Relaxed structures from a DFT study of interstitial Be at the perfect basal screw dislocation in GaN (P63mc)

They can include metastable forms and reference structures, such as a clean host or a free molecule. Learned potentials proposed many of the starting structures, and made any amorphous part.

The defect in the dipole's cell (BeGa288N288), relaxed in r2SCAN:
577
Lattice="16.6421 -15.5336 1.5917 16.5744 15.5336 -1.592 0 0 12.7345" pbc="T T T"
N 23.265 7.467 -0.713
Ga 10.37 8.066 -0.611
N 21.408 4.915 -0.454
N 12.211 7.44 -0.464
Ga 21.428 8.104 -0.539
N 21.436 10.055 -0.503
Ga 12.216 10.661 -0.463
Ga 12.221 5.49 -0.416
Ga 17.734 5.513 -0.351
N 17.738 7.463 -0.421
Ga 15.899 8.09 -0.4
N 15.903 10.04 -0.389
Ga 17.741 10.682 -0.394
N 15.899 4.865 -0.33
N 17.736 12.633 -0.312
Ga 15.899 13.265 -0.276
N 12.203 2.259 -0.196
N 17.712 2.277 -0.187
Ga 15.883 2.915 -0.175
Ga 17.718 0.326 0.049
N 15.898 -0.321 0.102
Ga 23.04 0.459 0.098
Ga 12.24 0.314 0.165
N 3.862 2.275 0.219
Ga 29.749 2.92 0.214
N 17.764 -2.907 0.303
Ga 15.926 -2.269 0.279
N 12.248 -2.915 0.377
Ga 21.442 -2.245 0.399
N 10.43 -0.324 0.368
N 25.98 2.259 0.376
Ga 10.415 -2.268 0.523
N 10.407 -5.487 0.644
Ga 7.608 2.9 0.568
N 7.611 4.849 0.623
Ga 26.042 5.523 0.609
Ga 23.317 -4.805 0.714
N 23.32 -2.814 0.762
Ga 6.702 -4.843 0.928
Ga 24.17 2.945 0.903
N 24.217 4.896 0.916
Ga 24.199 8.094 0.865
N 27.024 -5.519 0.967
N 6.692 -2.889 0.96
Ga 9.442 5.481 0.973
N 9.432 7.433 0.969
Ga 27.025 -2.286 1.109
Ga 20.49 5.535 1.146
N 20.499 7.481 1.069
Ga 13.139 8.076 1.134
N 13.144 10.027 1.133
Ga 20.506 10.682 1.109
N 28.863 -2.921 1.236
Ga 4.856 -2.27 1.177
N 27.06 -0.325 1.21
N 9.392 2.244 1.24
N 13.148 4.852 1.196
N 18.658 4.88 1.242
N 14.979 7.45 1.192
Ga 18.659 8.102 1.165
N 18.664 10.051 1.188
Ga 14.98 10.672 1.205
Ga 6.645 0.35 1.322
N 20.465 2.288 1.297
Ga 14.982 5.499 1.253
N 14.977 12.625 1.3
Ga 18.66 13.267 1.287
N 4.84 -0.319 1.4
Ga 28.882 0.323 1.426
N 14.968 2.269 1.437
Ga 13.135 2.905 1.386
Ga 18.639 2.927 1.379
N 32.532 -0.318 1.493
Ga 1.147 0.328 1.502
Ga 20.435 0.33 1.594
N 15.006 -13.262 1.743
N 18.626 -0.32 1.665
Ga 14.996 0.32 1.687
Ga 18.683 -12.611 1.768
N 13.173 -0.324 1.773
N 28.802 2.269 1.792
N 18.698 -10.662 1.923
Ga 15.018 -10.028 1.93
N 15.009 -2.909 1.891
Ga 13.172 -2.272 1.942
Ga 18.69 -2.266 1.885
Ga 4.795 2.925 1.85
Ga 26.982 2.974 1.934
N 13.181 -10.669 1.994
Ga 20.535 -10.019 2.008
N 15.01 -8.08 1.994
Ga 18.697 -7.437 2.013
N 18.701 -5.488 1.995
Ga 15.012 -4.857 1.986
N 20.533 -2.899 2.004
Ga 9.446 0.316 1.952
N 6.59 2.241 2.034
N 20.536 -8.072 2.103
Ga 13.171 -7.442 2.059
N 13.174 -5.495 2.067
Ga 20.541 -4.846 2.077
N 9.467 -8.066 2.223
Ga 9.473 -4.852 2.25
N 9.464 -2.903 2.156
N 26.991 4.89 2.166
Ga 6.663 5.485 2.206
Ga 24.236 -7.452 2.326
N 24.25 -5.493 2.317
Ga 24.321 -2.305 2.436
Ga 23.125 0.476 2.443
N 7.635 -5.485 2.498
Ga 7.642 -2.255 2.542
Ga 23.278 5.484 2.545
N 23.272 7.447 2.478
Ga 26.106 -4.909 2.559
N 23.229 2.417 2.615
N 10.388 4.844 2.604
Ga 10.375 8.048 2.579
Ga 21.436 8.094 2.65
N 26.142 -2.979 2.672
N 21.42 4.909 2.731
N 12.218 7.433 2.72
N 21.438 10.048 2.682
Ga 12.226 10.644 2.727
N 3.922 -2.899 2.768
N 7.689 -0.312 2.759
Ga 26.281 0.46 2.764
Ga 10.377 2.9 2.83
Ga 21.396 2.964 2.844
Ga 12.224 5.485 2.767
Ga 17.742 5.508 2.835
N 17.741 7.459 2.764
Ga 15.901 8.088 2.784
N 15.903 10.039 2.794
Ga 17.741 10.681 2.79
Ga 29.782 -2.278 2.855
N 15.906 4.863 2.856
N 17.736 12.631 2.871
Ga 15.898 13.262 2.908
N 24.643 -0.483 2.962
N 29.748 -0.323 3.045
Ga 3.901 0.339 3.04
N 12.203 2.258 2.988
N 17.731 2.278 3.002
Ga 15.897 2.913 3.011
N 2.077 -0.316 3.065
Ga 31.593 0.319 3.101
N 21.457 -0.303 3.197
N 17.756 -13.26 3.336
N 15.928 -0.317 3.295
Ga 12.24 0.314 3.35
Ga 17.758 0.33 3.253
Ga 15.925 -12.619 3.351
N 3.859 2.274 3.402
Ga 29.734 2.906 3.402
N 15.936 -10.67 3.51
Ga 17.774 -10.025 3.519
N 17.772 -2.901 3.491
Ga 15.934 -2.266 3.465
N 26.054 2.284 3.546
N 21.462 -10.658 3.602
Ga 12.257 -10.021 3.607
N 17.773 -8.076 3.598
Ga 15.933 -7.442 3.586
N 15.937 -5.493 3.58
Ga 17.776 -4.851 3.577
N 12.247 -2.917 3.56
Ga 21.502 -2.239 3.581
N 10.43 -0.325 3.552
N 12.244 -8.076 3.659
Ga 21.463 -7.448 3.713
N 21.471 -5.5 3.687
Ga 12.246 -4.863 3.665
Ga 10.415 -2.268 3.707
Ga 10.4 -7.444 3.806
N 10.406 -5.493 3.829
Ga 7.608 2.899 3.752
N 7.611 4.847 3.808
Ga 26.046 5.494 3.812
N 23.303 -8.096 3.895
Ga 23.309 -4.88 3.902
N 23.312 -2.936 3.966
Ga 24.204 8.089 4.048
Ga 6.702 -4.844 4.113
N 6.69 -2.89 4.144
N 24.226 4.841 4.132
N 27.035 -5.541 4.163
Ga 24.212 2.863 4.15
Ga 9.444 5.474 4.16
N 9.437 7.424 4.16
Ga 27.055 -2.347 4.311
Ga 20.505 5.519 4.336
N 20.503 7.468 4.257
Ga 13.141 8.07 4.321
Ga 18.664 8.096 4.349
N 13.148 10.02 4.323
Ga 20.507 10.68 4.291
N 28.885 -2.933 4.432
Ga 4.855 -2.27 4.36
Be 25.2 -0.443 4.412
N 9.391 2.244 4.423
N 13.149 4.851 4.381
N 18.67 4.872 4.429
Ga 14.984 5.496 4.436
N 14.981 7.446 4.376
N 18.666 10.046 4.371
Ga 14.983 10.667 4.392
N 26.964 -0.346 4.515
Ga 6.643 0.349 4.505
N 20.499 2.286 4.484
N 14.986 12.618 4.487
Ga 18.661 13.267 4.471
N 4.837 -0.319 4.582
N 14.97 2.268 4.616
Ga 13.137 2.904 4.568
Ga 18.664 2.919 4.567
N 32.531 -0.321 4.666
Ga 1.146 0.327 4.68
Ga 28.823 0.303 4.675
Ga 20.585 0.344 4.786
N 14.993 -13.266 4.926
Ga 18.678 -12.614 4.949
N 18.731 -0.306 4.85
Ga 15.002 0.32 4.867
N 13.177 -0.325 4.955
N 28.809 2.248 4.992
Ga 4.793 2.923 5.034
N 18.695 -10.665 5.105
Ga 15.012 -10.033 5.113
N 15.01 -2.91 5.072
Ga 13.173 -2.273 5.124
Ga 18.711 -2.257 5.064
Ga 9.443 0.315 5.134
N 13.173 -10.679 5.178
Ga 20.533 -10.026 5.193
N 15.009 -8.083 5.177
Ga 13.17 -7.444 5.244
Ga 18.696 -7.438 5.196
N 18.703 -5.488 5.177
Ga 15.012 -4.857 5.169
N 20.547 -2.894 5.176
N 6.589 2.24 5.217
Ga 26.989 2.906 5.158
N 20.532 -8.081 5.288
N 13.174 -5.497 5.251
Ga 20.543 -4.849 5.255
N 9.463 -2.904 5.339
N 9.468 -8.087 5.412
Ga 9.473 -4.854 5.433
N 26.994 4.848 5.366
Ga 6.661 5.48 5.393
Ga 24.239 -7.472 5.516
N 24.254 -5.519 5.515
Ga 24.283 -2.433 5.632
N 7.636 -5.489 5.681
Ga 7.641 -2.255 5.725
Ga 23.283 5.491 5.724
N 23.273 7.447 5.66
Ga 26.113 -4.935 5.756
N 24.582 -0.537 5.793
N 10.388 4.841 5.79
Ga 10.374 8.051 5.773
Ga 21.436 8.095 5.832
N 26.141 -3.004 5.875
N 7.687 -0.313 5.941
N 23.239 2.208 5.867
N 21.441 4.871 5.92
N 12.217 7.433 5.906
N 17.741 7.456 5.946
N 21.439 10.047 5.865
Ga 12.224 10.643 5.916
N 3.923 -2.901 5.951
Ga 10.376 2.898 6.013
Ga 21.427 2.917 6.044
N 15.906 4.861 6.039
Ga 12.222 5.485 5.951
Ga 17.742 5.505 6.015
Ga 15.902 8.085 5.968
N 15.906 10.036 5.98
Ga 17.743 10.678 5.974
Ga 29.794 -2.287 6.057
N 17.741 12.629 6.056
Ga 15.904 13.262 6.095
N 2.077 -0.317 6.244
N 29.783 -0.334 6.231
Ga 3.901 0.339 6.223
N 12.202 2.257 6.168
N 17.731 2.273 6.175
Ga 15.897 2.91 6.19
Ga 31.613 0.319 6.279
Ga 17.777 0.326 6.413
Ga 26.156 0.338 6.421
N 17.754 -13.262 6.518
Ga 15.923 -12.621 6.531
N 15.941 -0.318 6.467
N 21.47 -0.335 6.487
Ga 12.237 0.313 6.529
Ga 15.937 -2.268 6.643
Ga 23.236 0.362 6.641
N 3.859 2.273 6.586
Ga 29.746 2.91 6.591
N 15.935 -10.672 6.691
Ga 17.772 -10.027 6.701
N 12.245 -2.919 6.742
N 17.775 -2.902 6.663
N 10.427 -0.325 6.733
N 21.461 -10.662 6.787
Ga 12.251 -10.033 6.794
N 12.241 -8.085 6.842
N 17.772 -8.078 6.78
Ga 15.933 -7.443 6.768
N 15.937 -5.494 6.762
Ga 12.246 -4.864 6.847
Ga 17.776 -4.852 6.757
Ga 21.468 -2.287 6.784
N 26.041 2.261 6.787
Ga 21.46 -7.454 6.897
N 21.462 -5.505 6.872
Ga 10.414 -2.268 6.889
Ga 7.608 2.898 6.937
Ga 10.4 -7.447 6.989
N 10.406 -5.497 7.011
N 7.611 4.846 6.994
Ga 26.055 5.493 6.994
N 23.3 -8.101 7.085
Ga 23.302 -4.904 7.098
N 23.274 -2.962 7.149
Ga 24.205 8.093 7.23
Ga 6.703 -4.845 7.295
N 6.691 -2.891 7.327
N 24.223 4.851 7.31
Ga 9.444 5.473 7.346
N 9.434 7.422 7.346
N 27.031 -5.539 7.368
Ga 24.215 2.905 7.359
N 20.503 7.462 7.434
Ga 4.856 -2.27 7.542
Ga 27.051 -2.317 7.519
Ga 20.503 5.512 7.511
Ga 13.139 8.073 7.507
Ga 18.664 8.094 7.53
N 13.148 10.021 7.511
Ga 20.508 10.682 7.474
N 28.882 -2.944 7.622
N 9.392 2.243 7.608
N 13.146 4.852 7.565
N 18.665 4.872 7.611
Ga 14.981 5.497 7.617
N 14.979 7.447 7.559
N 18.669 10.044 7.554
Ga 14.983 10.667 7.576
Ga 6.644 0.349 7.688
N 20.475 2.273 7.671
Ga 13.132 2.906 7.749
Ga 18.648 2.92 7.746
N 14.988 12.617 7.672
Ga 18.664 13.267 7.654
N 27.153 -0.381 7.825
N 4.838 -0.32 7.764
N 14.964 2.267 7.792
N 32.541 -0.321 7.852
Ga 1.153 0.328 7.864
Ga 28.921 0.316 7.882
N 18.684 -0.317 8.039
Ga 14.992 0.318 8.035
Ga 20.507 0.336 8.023
N 15.003 -13.267 8.112
Ga 18.678 -12.614 8.131
N 13.17 -0.326 8.13
N 15.008 -2.912 8.249
N 28.832 2.264 8.184
Ga 4.794 2.925 8.217
N 18.695 -10.665 8.288
Ga 15.015 -10.032 8.296
Ga 15.011 -4.86 8.35
Ga 13.172 -2.274 8.304
Ga 18.689 -2.268 8.253
Ga 9.444 0.315 8.318
N 13.179 -10.677 8.361
Ga 20.533 -10.025 8.378
N 15.009 -8.083 8.36
Ga 13.17 -7.446 8.426
Ga 18.694 -7.441 8.379
N 13.173 -5.499 8.433
N 18.696 -5.493 8.361
Ga 20.535 -4.857 8.445
N 20.522 -2.905 8.373
N 6.589 2.24 8.401
Ga 27.004 2.918 8.373
N 20.532 -8.08 8.476
N 9.464 -2.904 8.522
N 24.349 -0.317 8.526
N 9.468 -8.088 8.596
Ga 9.475 -4.852 8.615
N 27 4.86 8.552
Ga 6.663 5.484 8.578
Ga 24.24 -7.47 8.704
N 24.25 -5.521 8.699
Ga 24.26 -2.248 8.711
N 23.269 7.459 8.839
N 7.637 -5.487 8.863
Ga 26.084 -4.884 8.936
Ga 7.642 -2.255 8.908
Ga 23.268 5.508 8.905
N 23.194 2.26 9.032
N 10.387 4.842 8.975
Ga 10.368 8.07 8.95
Ga 21.431 8.099 9.011
N 21.438 10.051 9.048
N 3.925 -2.9 9.134
N 26.079 -2.938 9.052
N 7.688 -0.313 9.125
N 21.426 4.888 9.103
Ga 12.219 5.49 9.135
N 12.209 7.44 9.09
N 17.739 7.459 9.128
Ga 12.213 10.657 9.094
Ga 29.795 -2.283 9.24
Ga 10.376 2.899 9.199
Ga 21.392 2.937 9.229
N 15.899 4.864 9.22
Ga 17.734 5.509 9.195
Ga 15.9 8.087 9.15
N 15.907 10.037 9.163
Ga 17.744 10.679 9.156
N 17.743 12.629 9.239
Ga 15.908 13.262 9.277
N 2.083 -0.316 9.429
N 29.828 -0.335 9.442
Ga 3.906 0.34 9.406
Ga 26.049 0.303 9.352
N 12.203 2.257 9.352
N 17.708 2.276 9.352
Ga 15.88 2.915 9.37
Ga 31.638 0.322 9.477
N 15.898 -0.323 9.642
Ga 17.716 0.328 9.587
N 17.76 -13.26 9.703
Ga 15.929 -12.619 9.717
N 21.428 -0.316 9.667
Ga 12.238 0.313 9.711
N 17.759 -2.912 9.848
Ga 15.924 -2.271 9.827
Ga 23.219 0.383 9.824
N 3.862 2.274 9.77
Ga 29.758 2.916 9.78
N 15.937 -10.67 9.875
Ga 17.774 -10.026 9.885
N 15.932 -5.496 9.946
Ga 17.77 -4.858 9.942
N 12.246 -2.918 9.925
N 10.428 -0.325 9.916
N 26.003 2.257 9.94
N 21.462 -10.659 9.971
Ga 12.258 -10.03 9.978
N 12.244 -8.081 10.026
N 17.771 -8.079 9.965
Ga 15.932 -7.444 9.952
Ga 12.247 -4.863 10.03
Ga 21.457 -2.268 9.968
Ga 21.467 -7.445 10.08
N 21.473 -5.496 10.052
Ga 10.415 -2.267 10.072
Ga 7.609 2.9 10.121
Ga 10.403 -7.443 10.171
N 10.407 -5.493 10.194
N 7.612 4.847 10.177
Ga 26.054 5.511 10.173
N 23.302 -8.097 10.272
Ga 23.307 -4.846 10.256
N 23.289 -2.893 10.272
Ga 24.203 8.097 10.413
N 27.017 -5.513 10.538
Ga 6.703 -4.843 10.478
N 6.692 -2.889 10.51
Ga 24.196 2.954 10.499
N 24.222 4.895 10.478
Ga 9.441 5.482 10.525
N 9.427 7.435 10.523
N 20.497 7.476 10.615
Ga 4.857 -2.269 10.727
Ga 27.024 -2.278 10.678
N 13.145 4.854 10.747
Ga 20.486 5.529 10.69
N 14.977 7.45 10.742
Ga 13.137 8.079 10.687
Ga 18.658 8.1 10.714
N 13.145 10.029 10.687
N 18.666 10.049 10.739
Ga 20.506 10.684 10.657
N 28.859 -2.927 10.797
N 9.392 2.244 10.792
N 20.43 2.286 10.842
N 18.651 4.881 10.791
Ga 14.979 5.5 10.802
Ga 14.981 10.67 10.756
Ga 18.663 13.268 10.839
N 4.839 -0.319 10.95
N 27.053 -0.335 10.882
Ga 6.645 0.35 10.872
Ga 13.131 2.907 10.935
Ga 18.616 2.931 10.924
N 14.983 12.621 10.85
N 32.561 -0.322 11.044
Ga 28.858 0.317 11.025
N 14.963 2.268 10.981
Ga 1.165 0.33 11.051
N 18.597 -0.325 11.195
Ga 14.986 0.319 11.226
Ga 20.4 0.341 11.154
N 15.014 -13.263 11.3
Ga 18.683 -12.61 11.316
N 13.165 -0.325 11.318
N 15.006 -2.912 11.438
Ga 18.681 -2.27 11.432
N 28.812 2.266 11.357
Ga 4.795 2.926 11.401
N 13.183 -10.671 11.549
N 18.699 -10.661 11.472
Ga 15.019 -10.029 11.481
N 15.01 -8.081 11.545
N 18.695 -5.496 11.545
Ga 15.01 -4.859 11.535
N 20.516 -2.923 11.545
Ga 13.17 -2.272 11.49
Ga 9.446 0.316 11.503
Ga 26.979 2.915 11.52
Ga 20.536 -10.018 11.562
Ga 13.171 -7.444 11.61
Ga 18.695 -7.441 11.564
N 13.172 -5.497 11.618
Ga 20.536 -4.86 11.624
N 24.278 -0.29 11.587
N 6.589 2.24 11.585
N 20.536 -8.069 11.661
N 9.465 -2.901 11.706
N 26.993 4.86 11.729
N 9.47 -8.073 11.777
Ga 9.475 -4.85 11.798
Ga 6.663 5.489 11.757
Ga 24.234 -7.442 11.884
N 24.239 -5.481 11.876
Ga 24.239 -2.22 11.871
N 7.637 -5.483 12.047
Ga 26.079 -4.86 12.111
Ga 7.642 -2.255 12.092
N 23.165 2.356 12.113
Ga 23.259 5.515 12.083
N 26.065 -2.908 12.224
N 10.387 4.845 12.155
N 3.924 -2.898 12.318
N 7.689 -0.312 12.309
Ga 29.79 -2.279 12.407
Ga 25.997 0.341 12.407
Ga 10.377 2.901 12.382
Ga 21.363 2.969 12.38
N 2.082 -0.316 12.62
N 29.812 -0.329 12.583
Ga 3.905 0.34 12.594
Ga 31.629 0.324 12.644
N 21.252 -0.346 12.724
N 17.765 -13.258 12.888
Ga 15.936 -12.615 12.902
N 15.941 -10.667 13.061
Ga 17.777 -10.024 13.071
N 17.772 -8.076 13.15
Ga 15.933 -7.441 13.137
N 15.934 -5.493 13.131
Ga 17.773 -4.855 13.126
N 21.464 -10.658 13.154
Ga 12.252 -10.028 13.16
N 12.241 -8.079 13.21
N 21.484 -5.474 13.241
Ga 12.248 -4.86 13.215
Ga 21.472 -7.43 13.266
N 23.302 -8.092 13.448
Ga 10.403 -7.434 13.354
